Simulation summary

| Crystal | System | Functional | Remark | Transition level above valence band of amorphous ZrO2 (+2/0) [eV] | Transition level below conduction band of amorphous ZrO2 (+2/0) [eV] | Transition level above valence band of amorphous Al2O3 (+2/0) [eV] | Transition level below conduction band of amorphous Al2O3 (+2/0) [eV] |
|---|---|---|---|---|---|---|---|
| extra O atom at an interstitial site near the amorphous ZrO2/amorphous Al2O3 interface | d = 5.1 Å from interface 2 into a-Al2O3, bonding: 2 O (q = +2), 3 Al (q = -2) | HSE06 | one site in one model; the defect moves or rebonds away from this site; its depth differs with its charge; this method missed its lab check | 1.13 | 3.93 | 0.83 | 4.61 |